Simulation summary

formula	space group	case	functional	result	measured
ramsdellite TiO2	Pnma	(100) surface	r²SCAN	E_surf 0.65 J m-2	TiO2 (rutile, P42/mnm): mean surface energy 2.2 J/m² (anhydrous surface)
tetragonal RbNaAl2Te4	P4/mcc, tetragonal	-	r2SCAN+rVV10	shear modulus 15 GPa; elastic modulus 37 GPa	-
orthorhombic HoScMg	Pnma, orthorhombic	-	PBEsol	formation energy 0.03 eV/atom	-
Sc4TiTaMo4C10	R-3m	-	anisotropic Eliashberg theory in r2SCAN	superconducting transition temperature from anisotropic Eliashberg theory with the r2SCAN functional 32.4 K	-